Calculated properties

1. the gas-phase dissociative ionization e⁻ + YCl2(OSiMe3) → YCl2 + OSiMe3⁺ (rearranged) + 2 e⁻: PBE0-D3(BJ)//ωB97X-D3(BJ) (remark: not checked against measurements) thermochemical onset at 0 K 11.67 eV
2. ZrB2 in P6/mmm, Mg migration by the interstitial mechanism: optB86b-vdW on r²SCAN geometries (remark: not checked against measurements; may not be converged with the cell's size) dissolution energy of Mg at the rate-limiting saddle point (reference: bulk magnesium) 12.36 eV